Formula  Symmetry  Case  Functional  Quadrupole coupling eQVzz/h of ²⁷Al [MHz]  Net spin on the atom (in its Voronoi cell) [electrons]
alpha-aluminum(III) oxide  R-3c  (F_{O}–Zn_{Al}) defect complex, charge +1, spin 1/2, about C1 symmetry, nucleus: Al with 6 O at 1.85 to 1.95 Å, 1.95 Å from the atom with the most spin  DD-PBE0 on HSE06 geometries  5.05  -0.005
w-aluminium nitride  -  (Li_{Al}–Sc_{Al}) defect complex, charge -1, spin 1/2, about Cs symmetry, nucleus: Al with 4 N at 1.85 to 1.91 Å, 1.85 Å from the atom with the most spin, mean of 2 alike  DD-PBE0 on HSE06 geometries  5.21  -0.002